Formula; System; Theory; Remark; Effective formation energy (against the bulk, stoichiometric crystal at 300 °C) [eV]
the Si adatom on Si/W-terminated C11b WSi2(110); ideal cut; RPBE; "not checked against measurements; this ideal face wouldn't be stable in equilibrium; may not be converged with the cell's size"; -0.53
Si vacancy on the Si termination of C11b-phase MoSi2(101); ideal cut, lowest-energy termination; RPBE; "not checked against measurements; this ideal face wouldn't be stable in equilibrium; may not be converged with the cell's size"; 1.52
Pd adatom on the Si-terminated PdSi(001) surface (MnP structure); ideal cut, lowest-energy termination; RPBE; "not checked against measurements; its lowest form is 2 × Si vacancy plus 2 × Si adatom plus Pd adatom; a lower form of the defect may exist; may depend on the cell's size; may not be converged with the cell's size; this ideal face wouldn't be stable in equilibrium"; -1.90